First-principles data

## 4H-silicon carbide (space group P6_3mc), substitutional nickel on the silicon site (Ni_Si), 4H, Si(h) site, charge state -1, 3 unpaired electrons, free-carrier scattering neglected, defect concentration 1×10²⁰ cm⁻³, directionally averaged
r²SCAN + T-matrix and Boltzmann transport results
remark: this method missed its lab check on dopants that give free carriers; the defect's scattering is probably a little low; leaves out scattering by the defect's spin or reorientation
phonon thermal conductivity at 300 K with mean free paths limited to 20 nm by boundary scattering: 25.0 W/mK
phonon thermal conductivity at 300 K with mean free paths limited to 100 nm by boundary scattering: 53.7 W/mK
phonon thermal conductivity at 300 K with mean free paths limited to 1000 nm by boundary scattering: 102 W/mK